Calculated properties

Zr3N4 (Pnma) was studied in DFT-r2SCAN, where its lattice thermal conductivity along the most conductive direction at room temperature (BTE, r2SCAN) equals 8.07 W/m·K.
Within r²SCAN, with independent particles, rammelsbergite (NiAs2) is found to have an extinction coefficient k of the film at 193 nm of 1.96, a thin-film refractive index (n) at λ = 193 nm of 1.32 and a film thickness required to reach an optical density of 3 at 193 nm of 56 nm.